{"formula": "thermal ALD of CoSi2 on Si-terminated CoSi2(111) from Co(iPr-amd)2, then Si2H6", "case": "doses: 10 Pa for 2 s then 100 Pa for 10 s, with 5 s purges, iPr-amd: N,N'-diisopropylacetamidinate", "xc": "a mean-field microkinetic model on r2SCAN+rVV10//rev-vdW-DF2 (worse than guessing on published processes)", "remark": "this model missed its lab check; growth from the precursor alone may be false; the precursor already loosens a ligand as it lands; the model has no sink for the precursor's carbon, so any that stays limits growth; the precursor may be bound too weakly, as this method favours another spin; saturation is unsure, as dense layers rebuild the surface; unlimited, CVD-like growth from an endless supply of gas, with solid C favoured", "net Co growth per cycle (400 °C) [atoms/nm²]": 0.65, "net Si growth per cycle (400 °C) [atoms/nm²]": 1.3}